RhLiSi2 (P2_1/m, No. 11) was studied in PBEsol, where its lowest optical-branch frequency at the BZ center (negative for an imaginary mode) equals 72.13 1/cm.

KBaAs (F-43m) was studied in LDA, where its lowest optical-branch frequency at the BZ center (negative for an imaginary mode) equals 109.6 1/cm and its birefringence n∥ − n⊥ relative to the optic axis equals 0.000.

Y2Co6Al3B (P-6m2) was studied in MACE-MPA-0 (machine-learned potential), where its lowest optical-branch frequency at the BZ center (negative for an imaginary mode) equals 48.46 1/cm.

ScRh4Ga3 (R-3m) was studied in HSE06, where its lowest optical-branch frequency at the BZ center (negative for an imaginary mode) equals 120.4 1/cm.

Au5Zr3 (P4/mmm, No. 123) was studied in PET-OMat-S (machine-learned potential), where its lowest optical-branch frequency at the BZ center (negative for an imaginary mode) equals 31.90 1/cm.

C8H6O4 (P-1, No. 2) (at 2 GPa) was studied in r²SCAN+D3(BJ), where its lowest optical-branch frequency at the BZ center (negative for an imaginary mode) equals 82.18 1/cm.

Zr2BC (Cmcm) was studied in PET-OMat-S (machine-learned potential), where its lowest optical-branch frequency at the BZ center (negative for an imaginary mode) equals 110.7 1/cm.

Within MACE-MPA-0 (machine-learned potential), AlNi4Zr5 (P4/m, No. 83) is found to have a lowest optical-branch frequency at the BZ center (negative for an imaginary mode) of 71.73 1/cm.

Ag2Pt9Cr (P4/mmm, No. 123) was studied in MACE-MPA-0 (machine-learned potential), where its lowest optical-branch frequency at the BZ center (negative for an imaginary mode) equals 51.13 1/cm.

PbCuAgY (F-43m, No. 216) was studied in WC, where its lowest optical-branch frequency at the BZ center (negative for an imaginary mode) equals 102.4 1/cm.

LiZrNiIn (P4/nmm) was studied in MACE-MPA-0 (machine-learned potential), where its lowest optical-branch frequency at the BZ center (negative for an imaginary mode) equals 53.18 1/cm.

Na2Sn2O5 (C2/m) was studied in MACE-MPA-0 (machine-learned potential), where its lowest optical-branch frequency at the BZ center (negative for an imaginary mode) equals -75.86 1/cm.